At the BLYP level, the (0001) surface of RhAl3 in P63/mmc (11.6 Å film) (remark: doubtful: it includes the strain energy of another functional's geometry) shows a surface energy σ of 0.78 J m-2.

According to PET-OMat-S (machine-learned potential), the (110) surface of NbV4Fe5 in P4/mmm (7.9 Å film) has a surface energy σ of 2.48 J m-2.

According to HSE06, the (1 0 1) surface plane of CsHS in I4/m (12.0 Å thick) has a surface energy σ of 0.15 J m-2.

At the MS-PBEl level, the (0 1 0) surface plane of Sc₃AsTe₃ in P2₁/m (7.9 Å thick) (remark: doubtful: it includes the strain energy of another functional's geometry) shows a surface energy σ of 0.62 J m-2.

According to HSE06, the (0 0 1) surface plane of PdRu₆Nb₅ in Immm (19.1 Å thick) (remark: doubtful: it includes the strain energy of another functional's geometry) has a surface energy σ of 2.79 J m-2.

At the r²SCAN level, the (1 0 1) surface plane of Ga₄Ba₉ in I4/m (10.4 Å thick) shows a surface energy σ of 0.32 J m-2.

At the r2SCAN+rVV10 level, the (1 0 1) surface plane of Ru₂Ti₃ in P4/mmm (6.0 Å thick) shows a surface energy σ of 3.04 J m-2.

According to r²SCAN, the (1 1 1) surface plane of L12 ZnCu₃ (8.4 Å thick) has a surface energy σ of 1.40 J m-2.

At the r²SCAN level, the (0 1 0) surface plane of BiRhSr in P2₁/m (9.0 Å thick) shows a surface energy σ of 0.90 J m-2.

At the HSE06 level, the (112̄0) surface plane of BiRbF₆ in R3̄ (15.7 Å thick) (remark: doubtful: it includes the strain energy of another functional's geometry) shows a surface energy σ of 0.06 J m-2.

At the HSE06 level, the (0 1 0) surface plane of AgPtLa₂Mg₄ in Amm2 (8.8 Å thick) (remark: doubtful: it includes the strain energy of another functional's geometry) shows a surface energy σ of 0.94 J m-2.

At the EAM (force field) level, the (112̄0) surface plane of AgNiPt₂ in R3̄m (4.1 Å thick) shows a surface energy σ of 2.29 J m-2.

At the LDA level, the (1 1 0) surface plane of Ge₅Te₆ in C2/m (11.6 Å thick) (remark: doubtful: it includes the strain energy of another functional's geometry) shows a surface energy σ of 0.48 J m-2.

At the r2SCAN+SOC level, the (1 1 0) surface plane of La₂AsSe in P4/mmm (6.1 Å thick) (remark: doubtful: it includes the strain energy of another functional's geometry) shows a surface energy σ of 0.64 J m-2.

At the HISS level, the (010) surface of Ag5In2Sn2 in P-1 (10.1 Å film) (remark: doubtful: it includes the strain energy of another functional's geometry) shows a surface energy σ of 0.52 J m-2.

According to SevenNet-0 (machine-learned potential), the (010) surface of AcCN2F in P21/m (12.3 Å film) has a surface energy σ of 0.53 J m-2.

According to r2SCAN+rVV10, the (1 1 0) surface plane of Co₃Ir₄Ru in P4/mmm (7.5 Å thick) (remark: doubtful: it includes the strain energy of another functional's geometry) has a surface energy σ of 3.18 J m-2.

According to r2SCAN+SOC, the (100) surface of BaMgAu2Ga in I-4m2 (6.6 Å film) (remark: doubtful: it includes the strain energy of another functional's geometry) has a surface energy σ of 0.81 J m-2.

According to LDA, the (0 1 0) surface plane of ZnTlLiSe₂ in C2/m (4.1 Å thick) (remark: doubtful: it includes the strain energy of another functional's geometry) has a surface energy σ of 0.44 J m-2.

According to PET-OMat-S (machine-learned potential), the (10-10) surface of Sc3ZnGa3Ge2 in P-62m (17.6 Å film) has a surface energy σ of 0.90 J m-2.

At the LDA level, the (1 0 0) surface plane of Sn₂Te₅ in C2/m (5.8 Å thick) (remark: doubtful: it includes the strain energy of another functional's geometry) shows a surface energy σ of 0.19 J m-2.

According to LDA, the (101̄1) surface plane of Cu₂Ag₃ in R3̄m (12.0 Å thick) (remark: doubtful: it includes the strain energy of another functional's geometry) has a surface energy σ of 1.46 J m-2.

According to HSE06, the (11-20) surface of HfZrCS in R3m (10.1 Å film) (remark: doubtful: it includes the strain energy of another functional's geometry) has a surface energy σ of 2.49 J m-2.

According to r²SCAN, the (1 0 0) surface plane of BiCuO₃ in Pnma (13.2 Å thick) (remark: doubtful: it includes the strain energy of another functional's geometry) has a surface energy σ of 0.37 J m-2.

According to r²SCAN, the (0 1 0) surface plane of InAgSTe in Cc (8.6 Å thick) has a surface energy σ of 0.35 J m-2.

At the PBEsol level, the (010) surface of SrLaAgSTe2 in Cmcm (7.2 Å film) shows a surface energy σ of 0.53 J m-2.

At the PET-OMAD-S+D3(BJ) (machine-learned potential) level, the (0 1 0) surface plane of AlGa₂B₂P₅ in Cm (7.1 Å thick) shows a surface energy σ of 1.35 J m-2.

According to MACE-MPA-0 (machine-learned potential), the (0 0 1) surface plane of Pb₂O₃ in P2₁/c (7.2 Å thick) has a surface energy σ of 0.63 J m-2.

At the rSCAN level, the (1 0 0) surface plane of ordered PbS₀.₂₅Te₀.₇₅ in C2/m (21.8 Å thick) (remark: doubtful: it includes the strain energy of another functional's geometry) shows a surface energy σ of 0.40 J m-2.

According to r²SCAN, the (0 0 1) surface plane of Bi₃Sn₂Au₄ in C2/m (8.1 Å thick) has a surface energy σ of 0.34 J m-2.

At the LDA level, the (1 0 1) surface plane of Tl₂SeCl₂Br₄ in I4/m (11.6 Å thick) (remark: doubtful: it includes the strain energy of another functional's geometry) shows a surface energy σ of 0.15 J m-2.

According to r2SCAN+SOC, the (1 1 0) surface plane of PdRuAs in F4̄3m (10.1 Å thick) (remark: doubtful: it includes the strain energy of another functional's geometry) has a surface energy σ of 1.48 J m-2.